Calculated properties

formula  space group  method  remark  result
potassium gadolinium chloride (K<sub>3</sub>GdCl<sub>6</sub>)  #14  r2SCAN+rVV10  -  μ_0M_s 0.27 T
lanthanum manganese oxide (LaMnO<sub>4</sub>)  #14  r2SCAN+U  -  E<sub>f</sub> -2.54 eV atom⁻¹
Rb2U3Se8  C2/m  r2SCAN+rVV10  -  E above hull 63 meV/atom; atomization energy per atom 4.59 eV atom⁻¹; density 5.42 g/cm3; E<sub>form</sub> (SOC) -1.430 eV atom⁻¹
intermetallic CaZn<sub>2</sub>Al<sub>2</sub>  #139  r²SCAN  -  position of the reflectivity dip 420 nm; reflectance at the dip minimum 56 %
calcium rhodium aluminum silicide (Ca<sub>2</sub>Rh<sub>4</sub>AlSi<sub>3</sub>)  #115  r²SCAN  -  Drude plasma frequency 4.19 eV; square root of the mean-square Fermi velocity 5.18 ×10⁵ m/s; ρ<sub>0</sub> × λ 15.5 ×10⁻¹⁶ Ω m²; smallest intraband plasma frequency 3.41 eV; max. plasma freq. 4.53 eV; product of resistivity and electron mean free path along the most favourable axis 12.7 ×10⁻¹⁶ Ω m²
LaMo3(BO3)4  R32  r2SCAN+U shifted to the HSE06 gap  -  refractive index perpendicular to the c axis at 589 nm 2.01; real part of the refractive index for E ∥ c at 589 nm 1.93
BiSrO<sub>2</sub>F  #11  HSE06  -  computed smallest direct band-gap energy E<sub>g</sub>,dir 4.26 eV; bandgap calculated with spin–orbit coupling (SOC) 3.62 eV; computed smallest same-k valence-to-conduction gap with SOC 4.16 eV
intermetallic SrPdCuZn<sub>2</sub>  #44  r²SCAN  -  CIE L* 85; a* 2; color parameter b* 7; C* (CIELAB color) 7
CsRb2KSb2O5  Cm  r²SCAN  -  electron density-of-states effective mass 1.7 m_e; N<sub>C</sub> (300 K) 5.6e+19 cm⁻³; energy distance from the lowest conduction band to the next 0.14 eV; m<sub>h</sub>* 3.9 m_e; hole density-of-states effective mass 4.1 m_e; effective density of states in the valence band at room temperature 2.1e+20 cm⁻³
intermetallic BaSr<sub>2</sub>Pt<sub>9</sub>  #166  r²SCAN  metallic, and in good metals electrons carry most of the heat  B/G ratio 2.38; P-wave velocity V<sub>P</sub> 3.95 km s⁻¹; transverse wave speed c<sub>T</sub> 2.05 km s⁻¹; mean acoustic wave velocity 2.29 km s⁻¹; Debye temperature θ<sub>D</sub> 253 K; κ<sub>min</sub> 0.62 W m⁻¹ K⁻¹
Ta<sub>2</sub>TiSe<sub>4</sub>S<sub>2</sub>  #156  r2SCAN+rVV10  -  mean Bader effective charge Q<sub>B</sub> of Ti 1.80 e; mean Bader effective charge Q<sub>B</sub> of Ta 1.64 e; mean Bader effective charge Q<sub>B</sub> of Se -0.80 e; mean Bader effective charge Q<sub>B</sub> of S -0.92 e
lithium bitartrate  #4  r2SCAN+rVV10  -  B/G ratio 2.18; P-wave velocity V<sub>P</sub> 5.02 km s⁻¹; transverse wave speed c<sub>T</sub> 2.67 km s⁻¹; mean acoustic wave velocity 2.99 km s⁻¹; Debye temperature θ<sub>D</sub> 426 K; κ<sub>min</sub> 1.3 W m⁻¹ K⁻¹